First-principles data

With MACE-MPA-0 (machine-learned potential), we obtain for orthorhombic ordered Cd0.25Mg0.75O (No. 38) an energy of formation of -2.3 eV/atom.
With PET-MAD-S 1.6 (machine-learned potential), we obtain for trigonal ordered AlP0.5As0.5 (No. 156) an energy of formation of -0.7 eV/atom.
With GGA-PBE, we obtain for an ultrathin sheet of ordered Sn0.25Ge0.75SSe an energy of formation of -0.2 eV/atom.
With GGA-PBE, we obtain for monoclinic Sn2Si6Ge5C3 (No. 5) an energy of formation of 0.5 eV/atom.
Calculations on trigonal ordered HgS0.5Se0.5 (No. 156) with SCAN (remark: doubtful: it includes the strain energy of another functional's geometry) yield an energy of formation of -0.2 eV/atom.
Calculations on orthorhombic ordered Sc0.6Al0.2In0.2N (No. 44) with GGA-PBEsol yield an energy of formation of -1.4 eV/atom.
With LDA, we obtain for trigonal Cu6BrCl5 (No. 157) an energy of formation of -0.5 eV/atom.
Calculations on monoclinic Pt2PdNiSi4 (platinum palladium nickel silicide) (No. 6) with r²SCAN (remark: doubtful: it includes the strain energy of another functional's geometry) yield an energy of formation of -0.6 eV/atom.
With r²SCAN, we obtain for orthorhombic MgZnGeS4 (No. 74) an energy of formation of -0.8 eV/atom.
Calculations on rhombohedral ordered InSe0.5S0.5 (No. 160) with rev-vdW-DF2 (remark: doubtful: it includes the strain energy of another functional's geometry) yield an energy of formation of -0.5 eV/atom.
Calculations on tetragonal Ga3P2As (No. 119) with PW91 (remark: doubtful: it includes the strain energy of another functional's geometry) yield an energy of formation of -0.4 eV/atom.
Calculations on monoclinic Ag6AsPS8 (No. 6) with MACE-MPA-0 (machine-learned potential) yield an energy of formation of -0.1 eV/atom.
With SCAN, we obtain for tetragonal ordered Cs0.25K0.5Na0.25 (No. 123) (remark: doubtful: it includes the strain energy of another functional's geometry) an energy of formation of 0.0 eV/atom.
With GGA-PBEsol, we obtain for tetragonal Cu2NF (No. 115) an energy of formation of -0.2 eV/atom.
Calculations on rhombohedral ordered Cd0.4Zn0.6S0.6Se0.4 (No. 160) with MACE-MPA-0+D3(BJ) (machine-learned potential) yield an energy of formation of -0.7 eV/atom.
With GGA-PBEsol, we obtain for monoclinic Lu2GeSiO7 (No. 8) an energy of formation of -3.0 eV/atom.